1. GaAlAs2 (P1, #1): DFT-LDA calculated maximum bandgap in the neighbourhood of the Fermi energy 0.969 eV, calculated HOMO-LUMO gap 0.969 eV